RhIn3 (P4_2/mnm), pressurized to 4 GPa by r²SCAN -> relative volume change -4.069 %
Ti2Ni3 (Cmcm), uniaxial strain ∥ [100]: +3%, transverse dimensions constant by SG4 -> calculated E_g 0.00 eV
TaNbNiAl (F-43m), on the lattice of TaMoNiAl by r²SCAN -> incompressibility 199 GPa
Cu3CdO4 (R-3m) by r²SCAN -> volumetric mass density 7.503 g/cc, mean NN distance 2.137 Å, a-axis length 3.065 Å, lattice constant c 59.89 Å, ⟨d⟩ from the Cu site to its 6 NNs 2.116 Å
Nb2Pd4InGa (Pmmm) by HSE06 -> D(E) averaged from about 0.2 eV below to about 0.2 eV above E_F 0.508 states/eV per atom
TaAg8 (I4/mmm) by TM -> calculated E_g 0.00 eV
Ti2MoAl (P4/mmm) by GGA-PBEsol -> D(E) averaged from about 0.2 eV below to about 0.2 eV above E_F 0.651 states/eV per atom, mean magnitude of the group velocity on the Fermi surface 3.613 10⁵ m/s, G_VRH 62.61 GPa, Young's modulus E in the Hill approximation 164.3 GPa, single-crystal elastic constant C11 241.1 GPa, single-crystal elastic constant C12 111.7 GPa
RbKSrCr2O8 (R3m), (0001) plane strained biaxially by +3% by optB88-vdW -> calculated min. direct gap 3.010 eV
V2MoS6 (P-1) by r2SCAN+rVV10 -> volume 18.2 Å^3/atom
TiIrCoCu (Pmmm) by BLYP -> calculated E_g 0.00 eV
MgScAl6 (P4/mmm), (001) plane strained biaxially by -1% by GGA-PBEsol -> calculated E_g 0.00 eV
Mn5Si2Al (I4/mmm), in the Mn5Ga2Al lattice by HSE06 -> calculated E_g 0.00 eV
K2TlPO4 (Imm2) by HSE06 -> a-axis length 5.716 Å, lattice parameter b 8.182 Å, lattice constant c 6.063 Å, volumetric mass density 4.422 g/cc, mean NN distance 1.929 Å, minimum first-shell distance around O 1.535 Å
YCuPbS3 (P21/m) by LDA (remark: doubtful: it includes the strain energy of another functional's geometry) -> E_form -1.23 eV atom⁻¹
AuInGeS4 (I-4) by HSE06 -> calculated E_g 2.13 eV
cubic perovskite TlNiF3 by HSE06 (remark: not the ground state) -> incompressibility 81 GPa